First-principles data

Q: What does HSE06+D3 give for C22H16N2 in P21/c?
A: The longest distance from N to its first shell of neighbours is 1.339 Å.

Task: estimate the r²SCAN result for MgLa3N in Pmmm.
Answer: longest distance from N to its first shell of neighbours 2.586 Å

Q: What does r2SCAN+D3(BJ) give for C7H3ClN2O2 in P-1, #2 (at 3 GPa)?
A: The longest distance from N to its first shell of neighbours is 1.224 Å and the change in volume is -14.17 %.

Task: estimate the HSE06+D3 result for C2N2 in Pbca, #61 (at 1 GPa).
Answer: longest distance from N to its first shell of neighbours 1.152 Å and change in volume -10.54 %

Task: estimate the r²SCAN result for Al4NP2Sb in Amm2, #38.
Answer: longest distance from N to its first shell of neighbours 2.176 Å

Task: estimate the rVV10 result for C28H16N2 in C2/c, #15 (at 6 GPa).
Answer: longest distance from N to its first shell of neighbours 1.345 Å and change in volume -18.52 %

Q: What does rVV10 give for C20H19NO4 in P-1, #2?
A: The longest distance from N to its first shell of neighbours is 1.029 Å.

Task: estimate the HSE06 result for Ca4N2Se in Cmcm, #63 (at 5 GPa).
Answer: longest distance from N to its first shell of neighbours 2.578 Å and change in volume -6.390 %